Simulation summary

[MACE-MPA-0 (machine-learned potential)] Ta2W7 in P-3m1: elastic constant C44 = 149.9 GPa, Poisson's ratio (Hill average) = 0.331, longitudinal speed of sound in a polycrystal = 5.365 km/s, transverse speed of sound in a polycrystal = 2.694 km/s, elastic Debye temperature = 353.6 K
[r2SCAN+rVV10] MnLi5 in No. 65 (remark: not the ground state): formation energy = 0.1 eV/atom
[MACE-MPA-0+D3(BJ) (machine-learned potential)] Li2H6PtO6 in No. 147, biaxial ε∥ = -1.5%, (0001) plane: lowest optical phonon at the zone centre (negative if imaginary) = 188.9 cm⁻¹
[HSE06] Sr2Ni2In3Sn3 in C2: formation energy = -0.4 eV/atom